Calculated properties

DFT (r2SCAN) gives Mg₈Ir₂Bi [Cm] a calculated VBM–CBM gap of 0.00 eV.
hybrid DFT (HSE06) predicts that Li4O(CO3) [Cm] has a calculated VBM–CBM gap of 6.19 eV.